DFT results

| Formula | Symmetry | Method | Computed band gap [eV] |
|---|---|---|---|
| RbH2PO4 | I-42d | hybrid DFT (HSE06) | 7.19 |
| TlBiTe₂ | No. 166 | DFT (PBE) | 0.41 |